Computed values

compound; symmetry; system; functional; result
LaPt2Ga (11-20) surface; P6_3/mmc, #194; 10.9 Å thick layer; DFT-r2SCAN; WF 3.65 eV
pyrite-type SiN2; -; As at the Si position (As_Si), 1 of 8 replaced; DFT-HSE06; "theoretical largest energy gap near the Fermi level 2.360 eV; theoretical occupied-unoccupied gap 0.416 eV; total magnetic moment per cell 1 μ_B; highest spin moment of any atom 0.220 μ_B"